DFT results

the (-203) TB in β-Ga2O3 was studied in HSE06 (remark: not checked against measurements; may depend on the cell's size), where its grain boundary energy equals 0.970 J/m².
Within r2SCAN+rVV10, (dimethylamino)trimethylsilane adsorbed on Si0.5Ge0.5(100), with OH on each dimer's Si and H on its Ge, on alternate sides of the row (1.22 nm² cell) (remark: one random arrangement of the alloy) is found to have a change in the cell's dipole moment on adsorption (positive if its positive end points outward) of 0.35 e Å, a zero-point correction to the adsorption energy of 0.04 eV and a harmonic entropy of adsorption (250 °C, 1 bar) of -189 J/(mol K).
phenol adsorbed on Ir(111), with a quarter layer of O in fcc hollows (2×2) (coverage 0.98 per nm², intact) was studied in rev-vdW-DF2 (remark: not checked against measurements; a bond of the surface opens), where its adsorption energy (negative if bound) equals -1.71 eV.
tetragonal HfO2 (P42/nmc) with Ce on 12.5% of cation sites in a layer-by-layer filling of adjacent cation planes normal to the polar phase's c axis (stress-free, Hf28Ce4O64 cell) was studied in r2SCAN (remark: not checked against measurements; the tetragonal cell is distorted, and is tetragonal only on average), where its mean optical permittivity equals 5.06.
the product complex of the gas-phase protolysis Ir(acac)(cod) + HCl → Ir(cod)Cl + Hacac (singlet; Hacac: acetylacetone (enol), acac: acetylacetonate, cod: 1,5-cyclooctadiene) was studied in PBE0-D3(BJ)//ωB97X-D3(BJ) (remark: not checked against measurements), where its enthalpy at 298 K relative to the separated reactants equals -50.0 kJ/mol.
a freestanding HfO2 membrane with (011) faces and 12 cation layers, derived from the polar oIII polymorph (Pca2_1) (polar axis c, with 1 × (OH⁻ added on the positive face and H⁺ added on the negative face) per 37 Å² cell) was studied in r2SCAN+rVV10 (remark: not checked against measurements), where its surface energy (mean of both faces, relative to the crystal and free H2O at 0 K) equals 1.5 J/m², its energy relative to the bulk monoclinic (P21/c) phase and free H2O at 0 K equals 330.3 meV per cation, its energy of the crystal that it was cut from relative to the bulk monoclinic (P21/c) phase equals 44.8 meV per cation and its energy change from the bare film (per pair of charges put on the faces, taking up H2O, negative if favorable) equals -4.283 eV.
Mg2Ga5 (space group I4/mmm) (r2SCAN structure) was studied in PBEsol + Boltzmann transport with a constant relaxation time (remark: the same calculation in r2SCAN missed its lab check on Hall coefficients for a constant mean free path; a component's sign depends on the scattering that is assumed), where its ordinary weak-field Hall coefficient at 295 K (negative if electron-like) (field along a) equals 4.58 ×10⁻¹⁰ m³/C, its ordinary weak-field Hall coefficient at 295 K (negative if electron-like) (field along c) equals 1.28 ×10⁻¹⁰ m³/C and its ordinary weak-field Hall coefficient at 295 K (negative if electron-like) (averaged over directions) equals 3.48 ×10⁻¹⁰ m³/C.
Within r2SCAN-D4//ωB97X-D3(BJ), the gas-phase dissociative electron attachment e⁻ + SiH2(nPr) → SiH(nPr)⁻ + H (remark: not checked against measurements) is found to have a thermochemical threshold energy at 0 K of 2.10 eV.
Within r2SCAN+rVV10, an α-In2Se3-structured Ga2S3 single layer (at -1% biaxial strain, relaxed from a polar start, fourfold metal below and sixfold above) (remark: not checked against measurements) is found to have a lattice constant of 3.557 Å, a thickness between its outer atomic planes of 5.94 Å, a height of the middle anion above the metals' mean of 0.319 Å, an out-of-plane 2D polarization (positive upward) of -14.40 pC/m, an electrostatic potential step (vacuum above minus below) of -1.626 V and a mean in-plane 2D stress (positive if tensile) of -1.70 N/m.
MoCl5 adsorbed on a full inhibitor layer of 1-octanethiol (bound by OctSH + OH* → C8H17S* + H2O; 4.5 per nm²) on amorphous Al2O3 with 7.2 OH per nm² (1.11 nm² cell) was studied in optB88-vdW//r2SCAN+rVV10 (remark: not checked against measurements; one patch of a glass that a learned potential made; the slab has a lower form), where its molecular adsorption energy (negative if bound) equals -0.68 eV.
SiCl3N(CH3)2 adsorbed on Ni/Si-terminated NiSi(111) was studied in rev-vdW-DF2 (remark: this method missed its lab check), where its adsorption energy (negative if bound) equals -0.72 eV and its formation energy (against CH4(g), NH3(g), SiH4(g), HCl(g) and H2(g)) equals -1.81 eV.
HF adsorbed on bare Co(0001) (coverage 1.19 per nm², intact) was studied in r2SCAN+rVV10, where its shortest bond from adsorbate F to surface Co equals 2.45 Å and its largest change in F-H bond length on adsorption equals 0.015 Å.